Compound	Symmetry	Theory	Remark	ΔH$_{mix}$ relative to Zr$_3$Ti$_2$Ag (P4/mmm) and Zr$_3$Ti$_2$Cu (P4/mmm) [meV/atom]
Zr6Ti4CuAg	I4/mmm	SCAN	doubtful: it includes the strain energy of another functional's geometry	13.00